bare α-Al2O3(0001), F atom (bonded to Al of the surface; 2.2 Å above the adsorbate-free surface's top heavy atom) of reacted WF6 (split into F4W (on Al and O) and 2 × F (on Al)), coverage 0.73 per nm² by r2SCAN on r2SCAN+rVV10 geometries (remark: other products may be lower) -> Q_Bader of F (ground state) -0.85 e, atoms-in-molecules (AIM) charge on F with the core vacancy present and its charge counted 0.01 e, screening electrons gained by the adsorbate with the core hole (Bader count, which overstates charge transfer) 0.17